Simulation summary

| Compound | Space group | System | Method | Remark | Result |
|---|---|---|---|---|---|
| monoclinic HfO2 | - | substitutional tellurium on the oxygen site (Te_O), most stable configuration of each charge state | r2SCAN | the supercell may bias an open shell's anisotropy; not checked against measurements | algebraically smallest eigenvalue of Pij, the elastic dipole tensor, in the -1 charge state with EF at the valence-band edge (positive if the crystal expands) 10.6 eV; intermediate principal component of the defect elastic dipole in charge state -1, Fermi energy at the valence-band maximum, positive for a defect that expands the host 21.2 eV; largest elastic dipole eigenvalue at charge -1, Fermi energy at the valence-band maximum (positive if the lattice expands) 40.2 eV |
| clean Si-Co-Si trilayer-terminated CoSi2(111) | - | surface Co atom (bonded to H and 7 Si; 0.6 Å below the adsorbate-free surface's top heavy atom) beside reacted SiH2(NHtBu)2 (split into C8H21N2Si (on Co and Si) and H (on Co and Si)), surface coverage 0.91 nm⁻² | PBEsol ΔSCF on r²SCAN+rVV10 geometries | its lab check passed, but had no case like this; other products may be lower | Co 2p3/2 BE shift from the substrate signal -0.06 eV |
| ScRuP | P-62m | r2SCAN-relaxed structure | LAK | - | ρ₀λ product along a (constant mean free path approximation) 102 ×10⁻¹⁶ Ω m²; ρλ along the c axis at constant λ 6.51 ×10⁻¹⁶ Ω m²; product of bulk resistivity and electron mean free path ρ0λ (constant λ, conductivity averaged over directions) 17.3 ×10⁻¹⁶ Ω m² |
| an O vacancy holding two H in amorphous In-Ga-Zn oxide (In:Ga:Zn = 5:1:6) | - | mean over sites, Fermi level at the conduction band minimum, against ½O2 and ½H2 | HSE06 | a learned potential made the glass; not checked against measurements; some of its traps are shallow in r2SCAN, and may ionise in a larger cell | E_f (q = 0) 3.36 eV |
| gaseous SiF(NH2) | - | name: amidofluorosilicon | ωB97M-V//ωB97X-D3(BJ) | - | energy change of the cation on relaxation from the neutral geometry -0.44 eV |
| β-Si3N4(0001) with 6.0 NH2 and 6.0 NH per nm² | - | surface Si atom (bonded to 3 N, and to O of the adsorbate; 1.5 Å below the adsorbate-free surface's top heavy atom) beside reacted W(CO)6 (turned into C6H2NO6W (with NH2 from the slab, on Si)), coverage 0.67 per nm² | HSE06 ΔSCF on r²SCAN+rVV10 geometries | its lab check passed, but had no case like this; other products may be lower | Si 2p3/2 core-level binding energy (CLBE, from the surface's pre-adsorption vacuum level, aligned to one measured peak) 105.38 eV; Si 2p3/2 BE shift from the substrate signal 0.70 eV |
| clean W(110) surface | - | reaction HfCp(NMe2)3 → C11H22HfN3* + H* (by C-H scission; HfCp(NMe2)3 = (cyclopentadienyl)tris(dimethylamido)hafnium) at a full inhibitor layer of trimethoxy(phenyl)silane (bound by SiPh(OMe)3 → SiC9H13O3* + ½ H2; 1.3 per nm²), 10 Pa gas pressure, 1.48 nm² cell | transition-state theory on r²SCAN+rVV10 | not checked against measurements; with estimated vibrations | kB T² d ln k/dT for the reaction from the adsorbed state at 250 °C 0.65 eV; log10 of the first-order pre-exponential factor for reaction of the adsorbed species in s⁻¹ at 250 °C 8.2; lg(k/s⁻¹) for the reaction starting from the adsorbed state, 250 °C 2.0; lg of the reactive collision probability at the surface at 250 °C -6.9 |
| [MoF(OH)3(H2O)2] in water | - | triplet state, octahedral geometry | B3LYP-D4/C-PCM with 12 explicit outer waters | - | mean length of the Mo–F bonds 2.023 Å; mean Mo–OH bond distance 1.950 Å; d_avg(Mo–OH₂) 2.228 Å; no. of H-bonds donated to outer H₂O 6; number of H-bonds accepted by the solute from the outer waters 6 |
| Mo(NtBu)2(NMe2)2 adsorbed on bare TiN(100) | - | molecular adsorption, coverage 0.56 nm⁻² | r²SCAN+rVV10 | - | net Bader charge of the adsorbate -1.48 e; work function change upon adsorption -0.15 eV |
| the reaction SiHN(CH3)2* → SiN(CH3)2* + H* on Si-terminated IrSi(011) (axes b < a < c) | - | - | optB88-vdW//rev-vdW-DF2 | not checked against measurements | surface reaction energy ΔE, each adsorbate in its own cell 0.48 eV |
| Si4O5N2 glass | - | reaction Si-O + H2O → Si-OH + H-O of one molecule with one Si-O bond, at one 1.67 Å bond picked for a low product, with the attacked Si bonded to 3 O and 1 N, and the leaving O to 2 Si at an angle of 91° to the bond, with the molecule beside it, before it reacts | r²SCAN+rVV10 | a learned potential made the glass | net Bader charge of the silicon atom under attack 3.21 e; leaving O Bader charge -1.62 e; net Bader charge on the reacting molecule's O -1.26 e; Bader charge q(H) of the transferred atom 0.64 e |
| InGaZnO4 (amorphous, quench rate = 3 K/ps) | - | O atom (bonded to 2 In and 2 Ga; 3.24 Å from the defect) at an O vacancy (charge +2; the missing O was bonded to 3 In; nearest metals In at 2.2 Å, In at 2.3 Å, In at 2.4 Å, Zn at 2.8 Å and Ga at 3.4 Å) | r2SCAN | not checked against measurements; a learned potential made the glass; includes a lasting rearrangement of the glass; without the cell's charged background, about 0.2 eV higher per unit of positive charge; with the core hole its sign may differ | O 1s binding energy shift in the initial-state approximation, relative to the O mean in the pristine film 0.32 eV; O 1s binding energy shift without final-state effects, relative to the same atom in the absence of the defect -0.17 eV |
| PtSi | Pnma | randomly distributed Si vacancies, c = 3.0/100 per lattice site, or 6% relative to Si sites only | PBEsol | the perfect host distorts too; part may come from the host's own distortion | root-mean-square displacement of atoms from their ideal lattice positions 0.07 Å; largest principal strain against the perfect crystal at equal volume (in any cell, uncertain by up to 2 points) 1.9 % |
| AlSb | - | substitutional tin on the antimony site (Sn_Sb), q = -1, defect density 1×10²⁰ cm⁻³, without phonon-carrier scattering | PBEsol (partly with r²SCAN force constants) + T-matrix and Boltzmann transport | the same calculation in r2SCAN missed its lab check on dopants that give free carriers; the defect's scattering is probably a little low; the change in the bonds probably reaches beyond the atoms calculated | mean phonon-defect scattering rate at 0.5 THz (force-constant perturbation only) 0.0079 ns⁻¹; mean phonon-defect scattering rate at 1 THz (force-constant perturbation only) 0.16 ns⁻¹; mean phonon-defect scattering rate at 1.5 THz (force-constant perturbation only) 8.0 ns⁻¹; mean phonon-defect scattering rate at 2 THz (force-constant perturbation only) 21 ns⁻¹; mean phonon-defect scattering rate at 3 THz (force-constant perturbation only) 4.9 ns⁻¹ |
| S replacing Al at the coincidence interface between NiAl(110) and Ru(0001) | - | interface of 8:15 surface cells, lattices rotated 30° relative to each other, Ru strain components -0.2% and -2.2%, one Al atom per 0.93 nm² replaced by the solute at 0.6 Å from the interface | r2SCAN | not checked against measurements; an idealized interface, with no sites tried inside the Ru | segregation energy from substitutional solution in the NiAl bulk (negative when the solute is bound) -0.86 eV |
| gaseous InH(NEt2) | - | name: (diethylamido)hydridoindium | ωB97M-V//ωB97X-D3(BJ) | not checked against measurements | ionization energy without geometry relaxation 7.37 eV; adiabatic ionization potential 5.98 eV; vertical electron affinity 1.10 eV; AEA 1.66 eV; anion vertical electron detachment energy (VEDE) 2.00 eV |